Computed values

cubic Ge [Fd-3m, cubic], Cu occupying an interstitial site at a (111) extrinsic fault, +1 charge state, referenced to its preferred site in the bulk by HSE06 on r²SCAN geometries (VASP) (remark: not checked against measurements) -> E$_{seg}$ (1.7 Å from the fault midplane, coordinated by 6 Ge) -0.062 eV